Calculated properties

- tetragonal FeIr₄Ru₄ (101) (space group #139), 6.8 Å thick film: DFT (PBEsol) mean nearest-neighbor separation 2.538 Å, slab thickness between the outermost nuclei 5.427 Å, minimum nearest-neighbour distance 2.506 Å
- rhombohedral GaHf₂N (space group #166), Zr-for-Hf substitution (Zr_Hf), substitution level 1/14: r2SCAN meta-GGA energy of substitution -0.21 eV
- tetragonal Ga₆Sr (space group #123), neutral missing Ga atom (V_Ga) (5-fold site), 28 atoms/cell: r2SCAN meta-GGA electronic DOS in a window of about ±0.4 eV centered on the Fermi energy 0.304 states/eV per atom
- rhombohedral Co₃Mn₃Si₂ (112̄0) (space group #160), 3.9 Å thick film: HSE03 (remark: doubtful) spin polarisation of the electronic states near the Fermi level 9.86 %
- ordered Ga₀.₂₅Al₀.₇₅P₀.₇₅As₀.₂₅, (112̄0)-cut slab, slab thickness of about 10 Å, indexed in the ordered cell, As atoms nearest the surface replaced with Sb: HSE06 hybrid DFT conduction band minimum below the vacuum level 3.69 eV
- orthorhombic Al₂B₂Co₃ (space group #65): r2SCAN meta-GGA electronic DOS in a window of about ±0.2 eV centered on the Fermi energy 0.608 states/eV per atom
- Cs2FeNiC6N6 (space group Fm-3m), neutral Cs vacancy, 32-atom cell: r2SCAN+rVV10 net spin magnetic moment per cell 5 μ_B, highest spin moment of any atom 1.736 μ_B
- monoclinic CdCu₂GeSSe₃ (010) (space group #8), 8.0 Å thick film: DFT (PBEsol) surface energy γ 0.54 J/m^2
- Co2Ni3Al2 (space group C2/m), (001) surface, 11.2 Å film: HSE06 hybrid DFT (remark: doubtful: the run may have ended in a false, metastable or unconverged electronic or spin state) magnetization M 0.65 μB/atom
- rhombohedral AgF₆Na (space group #148), K-for-Na substitution (K_Na), substitution level 1/4: B1WC computed largest gap near EF 3.190 eV, computed energy gap between occupied and unoccupied states 3.190 eV
- hexagonal TaGe₂ (tantalum digermanide) (space group #180), (112̄0)-oriented surface, 9.1 Å thick film: DFT (PBEsol) workfunction 4.20 eV
- hexagonal SnTi₂ (space group #194), Si-for-Sn substitution (Si_Sn), substitution level 1/12: r2SCAN meta-GGA cell parameter a 4.707 Å, lattice parameter c 5.596 Å, doped-site bond distance d_avg, averaged over the 11 nearest neighbours 2.830 Å, relative variation of the volume per atom -1.383 %
- tetragonal BCCuY (space group #129): r2SCAN+rVV10 electronic DOS in a window of about ±0.4 eV centered on the Fermi energy 0.260 states/eV per atom
- CaPdAl2Ge (space group Fmm2): PET-MAD-S 1.6 (machine-learned potential) incompressibility 80 GPa
- tetragonal CoFe₂Ge (space group #123), neutral missing Co atom (V_Co), 32-atom supercell, referenced to the pure elements: r2SCAN meta-GGA (remark: doubtful) defect formation energy 0.97 eV
- tetragonal YTaO₄ (yttrium orthotantalate) (space group #109): HSEsol computed E_gap 4.76 eV [observed: YTaO4 (phase not stated): optical gap = 5.0 eV (luminescence excitation spectrum)]
- rhombohedral Cu₃KNa₂P₂ (space group #166), Ag-for-Cu substitution (Ag_Cu), substitution level 1/12: PBE0 computed largest gap near EF 1.906 eV, computed energy gap between occupied and unoccupied states 1.906 eV
- PtNi3 (space group R-3m), (10-10) surface, 6.0 Å film: PET-OMat-S (machine-learned potential) surface energy γ 2.10 J/m^2
- tetragonal Ca₂Ga₄IrPd₃ (space group #115), neutral Ir antisite on the Pd site (Ir_Pd) (4-fold site), 30-atom supercell, referenced to the pure elements: r2SCAN meta-GGA defect formation energy 0.28 eV
- tetragonal ClCs₂I₅Nb (space group #107), F-for-Cl substitution (F_Cl), substitution level 1/4: r2SCAN+SOC electronic DOS in a window of about ±0.4 eV centered on the Fermi energy 0.675 states/eV per atom
- rhombohedral Ga₂PdSr (112̄0) (space group #166), 8.6 Å thick film: DFT (PBEsol) electronic DOS in a window of about ±0.2 eV centered on the Fermi energy 0.732 states/eV per atom
- tetragonal ordered Mg₀.₈Zn₀.₂Cu (110) (space group #123), 6.5 Å thick film: HSEsol computed E_gap 0.00 eV
- antiperovskite InNSc₃ (space group #221), W-for-In substitution (W_In), substitution level 1/8: MS-B86bl (remark: doubtful: it includes the strain energy of another functional's geometry) energy of substitution 3.01 eV
- tetragonal GaPtV (110) (space group #107), 9.8 Å thick film: v2-sregTM workfunction 4.51 eV
- rhombohedral CoCuNi₂ (112̄0) (space group #166), 6.2 Å thick film: r2SCAN+rVV10 electronic DOS in a window of about ±0.2 eV centered on the Fermi energy 0.821 states/eV per atom, spin polarisation of the electronic states near the Fermi level -67.33 %, highest spin moment of any atom 2.133 μ_B
- MgLa3Bi5 (space group P63/mcm), Ge substituting for Bi (8-fold site), 1 in 20: HSE06 hybrid DFT energy of substitution 0.91 eV
- Cs2NaFeCl6 double perovskite (space group Fm-3m), (110) surface, 7.3 Å film: HSE06 hybrid DFT highest spin moment of any atom 4.147 μ_B
- MnGaSn (space group I4/mmm), (001) surface, 6.1 Å film: DFT-LDA magnetization M 0.62 μB/atom
- tetragonal ordered CdS₀.₂Se₀.₈ (100) (space group #82), 4.8 Å thick film: DFT (PBEsol) surface energy γ 0.53 J/m^2
- BaCu3S3 (space group R-3), I substituting for S, 1 in 12: HSE06 hybrid DFT energy of substitution -0.58 eV
- tetragonal CuMgSe₄Zn₂ (100) (space group #121), 11.2 Å thick film: DFT (PBEsol) VBM depth below vacuum 5.14 eV
- Mg6AuBi2 (space group P-62m): PET-OMat-S (machine-learned potential) mean atomic volume 24.0 A^3/atom